We ran r2SCAN with HSE06 band edges on the boron arsenide (001)–Y3Au2 interface (remark: this method failed its lab check) and found that its electron barrier is 1.07 eV and its hole barrier is 0.69 eV. When the silicon(111)–titanium monosilicide interface, with Hf segregation is calculated with r2SCAN with HSE06 band edges (remark: this method failed its lab check), the electron barrier is 0.42 eV and the hole barrier is 0.70 eV. When the zinc sulfide (110)–gold interface is calculated with r2SCAN with HSE06 band edges (remark: this method failed a lab check: a barrier's change between two contacts on one III–V crystal; this method failed a lab check: a barrier's change between two nitrides or other such compounds on Si or Ge), the electron barrier is 1.60 eV and the hole barrier is 1.76 eV. Experimentally, Au on ZnS has a Schottky barrier for electrons of 2 eV (300 K, vacuum cleaved, photoresponse). When Pnma MoGe2(001) on P21/c ZrO2(11-1) is calculated with r2SCAN+rVV10 with HSE06 band edges (remark: this method failed a lab check: a barrier's change between two metals on one substrate), the electron barrier is 1.27 eV and the hole barrier is 3.93 eV. We ran r2SCAN with HSE06 band edges on the germanium(110)–ScPt3 interface (remark: this method failed its lab check) and found that its electron barrier is 0.57 eV and its hole barrier is 0.08 eV. We ran r2SCAN with HSE06 band edges on the AlGaAs2(110)–VZn3 interface (remark: this method failed its lab check) and found that its electron barrier is 1.05 eV and its hole barrier is 0.69 eV. When the beryllium telluride (110)–terbium interface is calculated with r2SCAN with HSE06 band edges (remark: this method failed a lab check: a barrier's change between two contacts on one III–V crystal; this method failed a lab check: a barrier's change between two nitrides or other such compounds on Si or Ge; 4f levels left out), the electron barrier is 0.87 eV and the hole barrier is 1.54 eV. When scandium trialuminide (100) on monoclinic zirconia(111) is calculated with r2SCAN+rVV10 with HSE06 band edges (remark: this method failed a lab check: a barrier's change between two metals on one substrate), the electron barrier is 0.93 eV and the hole barrier is 4.27 eV. When Fm-3m Ir(111) on R-3c AlF3(0001) is calculated with r2SCAN+rVV10 with HSE06 band edges (remark: this method failed a lab check: a barrier's change between two metals on one substrate), the electron barrier is 3.98 eV and the hole barrier is 6.77 eV. We ran r2SCAN+rVV10 with HSE06 band edges on Fd-3m LuRh2(110) on P3121 Te(10-10) (remark: this method failed a lab check: a barrier's change between two metals on one substrate) and found that its electron barrier is 0.31 eV and its hole barrier is 0.10 eV. When Pa-3 CuS2(100) on C2/m Al2O3(100) is calculated with r2SCAN+rVV10 with HSE06 band edges (remark: this method failed a lab check: a barrier's change between two metals on one substrate), the electron barrier is 4.35 eV and the hole barrier is 2.28 eV. We ran r2SCAN+rVV10 with HSE06 band edges on the silver(001)–fluorite-type ceria(111) interface and found that its electron barrier is 0.85 eV. When the Cu3Au(111)–monolayer zirconium triselenide interface is calculated with r2SCAN+rVV10 with HSE06 band edges (remark: the sheet didn't stay whole; this method failed a lab check: a barrier's change between two contacts, against spectra), the electron barrier is 0.218 eV and the hole barrier is 1.005 eV. We ran r2SCAN+rVV10 with HSE06 band edges on dihafnium silicide (101) on zinc silicon nitride (010) (remark: this method failed a lab check: a barrier's change between two metals on one substrate) and found that its electron barrier is 2.35 eV and its hole barrier is 2.53 eV. We ran r2SCAN with HSE06 band edges on the cadmium selenide (10-10)–ruthenium interface (remark: this method failed a lab check: a barrier's change between two contacts on one III–V crystal; this method failed a lab check: a barrier's change between two nitrides or other such compounds on Si or Ge) and found that its electron barrier is -0.27 eV and its hole barrier is 1.69 eV. We ran r2SCAN with HSE06 band edges on the aluminum nitride (000-1)–strontium interface (remark: this method failed its lab check) and found that its electron barrier is 3.48 eV and its hole barrier is 2.13 eV. When Co2FeSi(100) on silicon disulfide (010) is calculated with r2SCAN+rVV10 with HSE06 band edges (remark: this method failed a lab check: a barrier's change between two metals on one substrate), the electron barrier is 2.52 eV and the hole barrier is 1.35 eV. We ran r2SCAN with HSE06 band edges on the 4H-SiC(000-1)–copper disulfide interface (remark: this method failed its lab check) and found that its electron barrier is 1.35 eV and its hole barrier is 1.79 eV. When molybdenum diboride (10-14) on barium disilicate (100) is calculated with r2SCAN+rVV10 with HSE06 band edges (remark: this method failed a lab check: a barrier's change between two metals on one substrate), the electron barrier is 2.72 eV and the hole barrier is 3.96 eV. When the germanium(111)–lanthanum tristannide interface is calculated with r2SCAN with HSE06 band edges (remark: this method failed its lab check), the electron barrier is 0.45 eV and the hole barrier is 0.20 eV. When the 6H-SiC(000-1)–HfRh3 interface is calculated with r2SCAN with HSE06 band edges (remark: this method failed its lab check), the electron barrier is 1.18 eV and the hole barrier is 1.73 eV. We ran r2SCAN with HSE06 band edges on the 6H-SiC(000-1)–calcium digermanide interface (remark: this method failed its lab check) and found that its electron barrier is 2.70 eV and its hole barrier is 0.21 eV. We ran r2SCAN+rVV10 with HSE06 band edges on P-421c Pd4S(110) on P63/m Si3N4(10-10) (remark: this method failed a lab check: a barrier's change between two metals on one substrate) and found that its electron barrier is 3.85 eV and its hole barrier is 1.94 eV. We ran HSE06 hybrid DFT on substitutional Sn on the Si site at the type-B CoSi2/Si(111) interface (1.95×10¹⁴ cm⁻²) (remark: an idealized interface; the same calculation in r2SCAN failed its lab check) and found that its electron barrier is 0.62 eV and its hole barrier is 0.54 eV.